Compound	Space group	System	Theory	Remark	Result
hydrogen-terminated Si(001) 2×1 surface	-	band of the scissor of BH2 bonded to two Ge (one mode per cell) at the reacting site after the step BH3(g) + H* → BH2* + H2(g) (at a surface Ge atom next to Ge), 2.4 nm² supercell	r2SCAN+rVV10	the product may have lower forms	harmonic wavenumber 1087 1/cm; ω_harm (D in place of H) 819 1/cm
β-Si3N4(0001) with 6.0 Si-H and 6.0 NH per nm²	-	band of the N-H stretch of NH bonded to two Si (9 modes per cell), 1.5 nm² supercell	rev-vdW-DF2	such values missed their lab check in r2SCAN+rVV10	intensity-weighted band center in the harmonic approximation 3431 1/cm
(0001)-oriented α-Al2O3 with a hydroxylated surface (15.3 bridging OH sites/nm²)	-	band of the symmetric C-H stretch of CH3 bonded to O (3 modes per cell) at the reacting site after the step O-H* + Hf(OMe)4 → O-Hf(OMe)3* + MeOH, 1.4 nm² supercell	rev-vdW-DF2	such values missed their lab check in r2SCAN+rVV10; the product may have lower forms	intensity-weighted band center in the harmonic approximation 2859 1/cm
amorphous SiO2 surface with 4.1 OH groups per nm²	-	band of the O-H stretch of OH bonded to Si (2 modes per cell) at the reacting site before the step O-H* + SiH3(NiPr2) → O-SiH3* + HNiPr2, 1.5 nm² supercell	rev-vdW-DF2	such values missed their lab check in r2SCAN+rVV10; one small patch, and a learned potential made the glass	intensity-weighted band center in the harmonic approximation 3717 1/cm
4H-SiC	P63mc	Al on Si's site next to C on Si's site, 4H polytype, charge -1, C1 symmetry, local vibrational mode: the 3rd highest of 3, mostly of atoms other than the defect's C, in a phonon gap	r²SCAN	its lab check passed, but had no case like this	harmonic wavenumber 662 1/cm; harmonic wavenumber ν̃ with the defect's carbon-12 atom replaced by carbon-13 660 1/cm; harmonic wavenumber for ¹²C → ¹³C substitution at a site 1.71 Å from the C atom of the defect 648 1/cm
bixbyite In2O3	Ia-3	N on O's site next to Si on In's site, charge 0, C1 symmetry, local vibrational mode: the highest of 7 found about its light atoms, shared by the defect's Si and N	r²SCAN	its lab check passed, but had no case like this; the structure may be metastable in r2SCAN	harmonic wavenumber 878 1/cm; harmonic vibrational frequency with the defect's ¹⁴N replaced by ¹⁵N 856 1/cm; harmonic wavenumber for ²⁸Si → ³⁰Si isotopic substitution at the Si atom of the defect 873 1/cm